When NaSCN [Pnma] is calculated with r²SCAN, the electron density of states mass is 3.2 m_e, the effective density of conduction states at 300 K is 1.4e+20 per cm³, the distance to the next conduction band is 0.00 eV, the hole mass is 2.1 m_e, the hole density of states mass is 4.3 m_e and the effective density of valence states at 300 K is 2.2e+20 per cm³.